Calculated properties

Crystal, Case, Theory, Remark, Thermochemical threshold E_th(0 K) [eV]
"process SbH2(NiPr2)(g) + e⁻ → SbH2(g) + NiPr2⁺(g, rearranged) + 2e⁻", -, ωB97M-V//ωB97X-D3(BJ), not checked against measurements, 6.55
gas-phase dissociative electron attachment e⁻ + Y(NH2)(OiPr)2 → Y(OiPr)2 + NH2⁻, -, ωB97M-V//ωB97X-D3(BJ), not checked against measurements, 3.43
gas-phase ion-pair formation e⁻ + NbEtCl4 → NbEtCl3⁺ + Cl⁻ + e⁻, -, CCSD(T)//ωB97X-D3(BJ), not checked against measurements; some of this molecule's thresholds have a large triples correction, 6.92
gas-phase dissociative ionization e⁻ + AsMe2(NEtMe) → AsMe(NEtMe)⁺ + CH3 + 2 e⁻, -, ωB97M-V//ωB97X-D3(BJ), not checked against measurements, 8.89
gas-phase dissociative electron attachment e⁻ + Zr(OMe)4(NHMe2) → Zr(OMe)3(NHMe2) + OCH3⁻, -, r2SCAN-D4//ωB97X-D3(BJ), not checked against measurements, 3.21
the gas-phase ion-pair formation e⁻ + SeMe(OtBu) → Se(OtBu)⁻ + CH3⁺ + e⁻, -, PBE0-D3(BJ)//ωB97X-D3(BJ), not checked against measurements, 10.76
gas-phase dissociative ionization e⁻ + Co(acac)(CO) → Co(CO)⁺ + acac + 2 e⁻, acac: acetylacetonato, ωB97M-V//ωB97X-D3(BJ), not checked against measurements, 11.12
gas-phase ion-pair formation e⁻ + Mo(CO)5(py) → Mo(CO)4(py)⁻ + CO⁺ + e⁻, py: pyridine, r2SCAN-D4//ωB97X-D3(BJ), not checked against measurements, 14.04
gas-phase dissociative ionization e⁻ + As(NHMe)3 → As(NHMe)2⁺ + NHMe + 2 e⁻, -, PBE0-D3(BJ)//ωB97X-D3(BJ), not checked against measurements, 8.54
gas-phase ion-pair formation e⁻ + Ge(NMe2)3 → Ge(NMe2)2⁻ + NMe2⁺ (rearranged) + e⁻, -, B2GP-PLYP-D3(BJ)//ωB97X-D3(BJ), not checked against measurements, 6.81
gas-phase dissociative ionization e⁻ + MoMeCl5 → MoMeCl4⁺ (rearranged) + Cl + 2 e⁻, -, CCSD(T)//ωB97X-D3(BJ), not checked against measurements; some of this molecule's thresholds have a large triples correction, 9.56
the gas-phase ion-pair formation e⁻ + YCl3(thf) → YCl3⁻ + THF⁺ + e⁻, thf: tetrahydrofuran, B2GP-PLYP-D3(BJ)//ωB97X-D3(BJ), not checked against measurements, 9.50